DFT results

Formula & System & Theory & Remark & Activation energy from the adsorbed reactant [eV] \\
\hline
surface reaction SiH$_3$N(CH$_3$)$_2$(ad) → SiH$_2$N(CH$_3$)$_2$(ad) + H(ad) on the Si termination of C54-TiSi$_2$(111) in the presence of 8.8 preadsorbed Br atoms per nm² & lateral cell area: 1.36 nm² & optB88-vdW//rev-vdW-DF2 & the same calculation in rev-vdW-DF2 missed its lab check on clean surfaces' barriers; the surface itself rearranges; an adsorbed state may be short-lived; it may split as it lands; the layer has a lower arrangement that the search missed; the search may have missed a lower arrangement of the layer; may include a further rebuilding of the surface; the layer is metastable & 1.48 \\